Zr<sub>5</sub>Ge<sub>3</sub>(10-10)/YTaO<sub>4</sub>(001) by r²SCAN+rVV10 (remark: this method failed a lab check: work of separation) => work of separation W<sub>sep</sub> 2.33 J/m2
Cu<sub>2</sub>CdGeTe<sub>4</sub>(110)/KErTe<sub>2</sub>(10-11) by r²SCAN+rVV10 => work of separation W<sub>sep</sub> 0.60 J/m2, minimum interfacial distance 2.49 Å, interface dipole barrier 1.27 eV
Y(0001) deposited on Ti-terminated Ti<sub>3</sub>AlC<sub>2</sub>(0001) by r²SCAN+rVV10 => work of separation W<sub>sep</sub> 3.14 J/m2, W<sub>ad</sub> (capped at 2γ_metal) 2.42 J/m2, contact angle θ 0 degrees, interfacial distance 2.92 Å
junction between GaAsP (P fraction 0.3125) and AlAs (substrate: GaAs(001)) by HSE06 + spin-orbit coupling => electron barrier from GaAs<sub>0.6875</sub>P<sub>0.3125</sub> into AlAs -0.080 eV, hole barrier from GaAs<sub>0.6875</sub>P<sub>0.3125</sub> into AlAs 0.502 eV, calculated bandgap of GaAs<sub>0.6875</sub>P<sub>0.3125</sub> 1.550 eV, calculated bandgap of AlAs 1.971 eV
In<sub>0.7</sub>Ti<sub>0.3</sub>ON<sub>0.43</sub> in contact with 4H-SiC by dielectric-dependent PBE0 (remark: a learned potential made the glass) => calculated insulator bandgap E<sub>g</sub> 2.446 eV
Fd-3m Ti2C(110) on Fm-3m CaO(100) by r²SCAN+rVV10 => minimum interfacial distance 1.99 Å, interface dipole barrier 2.24 eV
Ge(110)/Si<sub>3</sub>Ge(112) [diamond structure (110)] by r²SCAN+rVV10 => ideal work of separation 3.09 J/m2, minimum distance across the interface 2.39 Å, interface dipole potential step 0.16 eV
FeNi(100)/Fe(110) by r²SCAN+rVV10 => work of separation W<sub>sep</sub> 4.67 J/m2, minimum interfacial distance 2.26 Å, junction contact potential -0.51 eV
PtCoO<sub>2</sub>(0001)/CaIn<sub>2</sub>P<sub>2</sub>(0001) by r²SCAN+rVV10 => minimum interfacial distance 2.37 Å, interface dipole barrier 1.25 eV
junction between β-Al<sub>1.25</sub>In<sub>0.25</sub>Ga<sub>0.5</sub>O<sub>3</sub> and β-AlGaO<sub>3</sub> (substrate: β-Al<sub>1.25</sub>In<sub>0.25</sub>Ga<sub>0.5</sub>O<sub>3</sub>(001)) by a dielectric-dependent hybrid + spin-orbit coupling => electron barrier from β-Al<sub>1.25</sub>In<sub>0.25</sub>Ga<sub>0.5</sub>O<sub>3</sub> into β-AlGaO<sub>3</sub> 0.267 eV, calculated bandgap of β-Al<sub>1.25</sub>In<sub>0.25</sub>Ga<sub>0.5</sub>O<sub>3</sub> 5.997 eV, calculated bandgap of β-AlGaO<sub>3</sub> 6.187 eV
CdSiAs<sub>2</sub>(101) covered by ZnGeAs<sub>2</sub>(101), fit 2 by r²SCAN+rVV10 with HSE06 band edges (remark: not checked against measurements) => hole barrier from ZnGeAs<sub>2</sub> into CdSiAs<sub>2</sub> 0.30 eV, electron barrier from CdSiAs<sub>2</sub> into ZnGeAs<sub>2</sub> -0.13 eV
crystalline W<sub>3</sub>HfC<sub>4</sub>/HfO<sub>2</sub> interface, interfacial oxygen 4.5 nm⁻² by r²SCAN with HSE06 band edges (remark: a learned potential made the glass; doubtful) => p-SBH 3.84 eV
HfIr<sub>3</sub>(100)/Y<sub>2</sub>S<sub>3</sub>(10-1) stack by r²SCAN+rVV10 with HSE06 band edges (remark: this method failed a lab check: a barrier's change between two metals on one substrate) => n-SBH 0.20 eV, p-SBH 2.15 eV
CoAl(111)/CaGeN<sub>2</sub>(110) by r²SCAN+rVV10 (remark: this method failed a lab check: work of separation) => work of separation W<sub>sep</sub> 2.70 J/m2
Si<sub>2</sub>N<sub>2</sub>O(110)/HfO<sub>2</sub>(010) [Pbca] by r²SCAN+rVV10 => work of separation W<sub>sep</sub> 2.80 J/m2, minimum interfacial distance 1.66 Å, interface dipole barrier 0.21 eV
Cr(110)/1L-MoSe<sub>2</sub> contact by r²SCAN+rVV10 with HSE06 band edges (remark: this method failed a lab check: a barrier's change between two contacts, against spectra) => n-SBH 0.809 eV, p-SBH 0.996 eV
InP(110) covered by Ge(110) by r²SCAN+rVV10 with dielectric-dependent hybrid r²SCAN band edges (remark: this method missed its lab check) => electron barrier from InP into Ge -0.03 eV [experiment: the interface of Ge with InP: conduction band offset = 0.04 eV (Ge's edge is the higher, (110) face, amorphous Ge on InP(110), photoemission)]
Pm-3m MgAu(111) on Fm-3m Th(111) by r²SCAN+rVV10 => work of separation W<sub>sep</sub> 2.37 J/m2, minimum interfacial distance 2.92 Å, junction contact potential 0.73 eV
Pt<sub>2</sub>B(0001)/Ta<sub>5</sub>N<sub>6</sub>(0001) by r²SCAN+rVV10 => work of separation W<sub>sep</sub> 3.39 J/m2, minimum interfacial distance 2.79 Å, junction contact potential 1.40 eV
WSTe/MoSSe heterobilayer by r²SCAN+rVV10 with HSE06 band edges (remark: this method failed a lab check: barrier for holes) => hole barrier from MoSSe into WSTe -0.893 eV
Sb substituting for Si at the CoSi<sub>2</sub>(110)/Si(110) interface, 1.59×10¹⁴ per cm² by HSE (remark: the contact is strongly strained; an idealized interface; the same calculation in r2SCAN failed its lab check) => E<sub>seg</sub> (from bulk Si) -0.75 eV, segregation energy E<sub>seg</sub> from the CoSi<sub>2</sub> interior -0.84 eV, transfer energy from bulk Si to bulk CoSi<sub>2</sub> 0.08 eV
amorphous B0.5Mg0.5O0.91N0.23 on 4H-SiC by dielectric-dependent PBE0 (remark: a learned potential made the glass) => calculated insulator bandgap E<sub>g</sub> 6.876 eV
CoSi<sub>2</sub>(110)/MgF<sub>2</sub>(110) by r²SCAN+rVV10 => minimum interfacial distance 2.17 Å, interface dipole barrier 0.21 eV
two-layer VS<sub>2</sub> by r²SCAN+rVV10 => out-of-plane interlayer force constant per unit area 65.0 GPa/nm, tangential stiffness 17.6 GPa/nm, interlayer distance between facing atomic planes 3.154 Å